First-principles data

Compound & Space group & Method & Remark & HPbOI–HPbSI mixing energy (C2/m endmembers as reference) [meV/atom] \\
\hline
monoclinic H2 I2 O1 Pb2 S1 & Cm & r2SCAN+rVV10 & doubtful: the cell and its end members may not have kept one structure & 51.56 \\